Simulation summary

When CuPd2Nb [P4/mmm, #123] is calculated with DFT (PBEsol), the density of states within about 0.2 eV of the Fermi level is 1.724 states/eV per atom, the mean Fermi velocity is 2.046 10⁵ m/s, the spin polarisation near the Fermi level is 6.79 % and the largest spin moment on one atom is 0.387 μB.
We ran r²SCAN+SOC on LuNa3Br6 [R3, #146] and found that its volume is 30.2 Å³ per atom.
We ran DSH on In2ScAl2N5 [R3m] (on the lattice of In2GaAl2N5) and found that its theoretical smallest direct gap is 2.742 eV.
We ran DFT (PBEsol) on In2LaCsI6 [R3, #146] and found that its hole mass (harmonic mean over directions) is 0.604 m_e, its shear modulus (Hill average) is 1.73 GPa, its Young's modulus (Hill average) is 4.92 GPa, its elastic constant C11 is 13.35 GPa and its elastic constant C12 is 11.71 GPa.